First-principles data

Compound  Space group  Case  Functional  Remark  Highest optical phonon frequency at Γ [1/cm]
ordered ScAl0.5In0.5  No. 225  lattice fixed to that of Sc2ZnIn  SevenNet-0 (machine-learned potential)  without LO-TO splitting  169